Formula & Space group & Case & Theory & Result \\
\hline
ordered Al$_{0.25}$Ga$_{0.75}$Se & C2 & - & PBEsol & lowest optical phonon at the zone centre (negative if imaginary) -71.22 cm⁻¹; mean electronic relative permittivity 11.10; long-wavelength refractive index (mean over directions) 3.331 \\
BaF$_{6}$NaRb$_{2}$ & Fm$\bar{3}$m & - & r2SCAN & lowest optical phonon at the zone centre (negative if imaginary) -89.96 cm⁻¹ \\
Al$_{3}$As$_{4}$Ga$_{2}$N & R3m & - & PBEsol & lowest optical phonon at the zone centre (negative if imaginary) 44.89 cm⁻¹ \\
HfMgSc & I4mm & - & PET-MAD-S 1.6 (machine-learned potential) & lowest optical phonon at the zone centre (negative if imaginary) 152.6 cm⁻¹ \\
Br$_{3}$Cu & C2/m & - & rVV10 & lowest optical phonon at the zone centre (negative if imaginary) 32.10 cm⁻¹ \\
ClFIY & R3m & - & r2SCAN+D3(BJ) & lowest optical phonon at the zone centre (negative if imaginary) 89.42 cm⁻¹ \\
HfN$_{3}$TiV & P3m1 & - & HSE06 & lowest optical phonon at the zone centre (negative if imaginary) 138.3 cm⁻¹ \\
AlNiSr$_{2}$ & R3m & - & HSE06 & lowest optical phonon at the zone centre (negative if imaginary) 62.23 cm⁻¹ \\
Hg2Mg2Se3Te & P-4m2 & +0.8% biaxial strain in the (100) plane & PBEsol & lowest optical phonon at the zone centre (negative if imaginary) 16.69 cm⁻¹ \\
BaSrAu4Ag2Zn4 & C2/m & at 6 GPa & PET-OMAD-S (machine-learned potential) & lowest optical phonon at the zone centre (negative if imaginary) 35.91 cm⁻¹ \\
Ni$_{2}$P$_{2}$Ti & P$\bar{3}$m1 & - & PBEsol & lowest optical phonon at the zone centre (negative if imaginary) 154.6 cm⁻¹; resistivity from phonons at 300 K (in the basal plane) 22.88 μΩ cm; resistivity from phonons at 300 K (along c) 18.64 μΩ cm; electron-phonon coupling constant λ 0.500; electrons' mean free path at 300 K 3.888 nm \\
NaAlSbH & P63mc & - & HSE06 & lowest optical phonon at the zone centre (negative if imaginary) 40.22 cm⁻¹ \\
ordered Ga$_{0.4}$Al$_{0.6}$Bi & I$\bar{4}$m2 & - & PBEsol & lowest optical phonon at the zone centre (negative if imaginary) 31.20 cm⁻¹ \\
wurtzite-derived Mg$_{2}$N$_{3}$Sb & - & under uniaxial strain of -0.8% in the [001] direction & r2SCAN & lowest optical phonon at the zone centre (negative if imaginary) 140.8 cm⁻¹; mean lattice thermal conductivity at 300 K 41.95 W/(m K); mean lattice thermal conductivity at 300 K with a single isotope of each element 43.53 W/(m K) \\
As$_{2}$In$_{5}$NP$_{2}$ & R3m & (0001) plane strained biaxially by -2.4% & r2SCAN & lowest optical phonon at the zone centre (negative if imaginary) 31.92 cm⁻¹ \\
SSeTi$_{3}$ & Cmcm & - & PET-OMat-S (machine-learned potential) & lowest optical phonon at the zone centre (negative if imaginary) 85.33 cm⁻¹ \\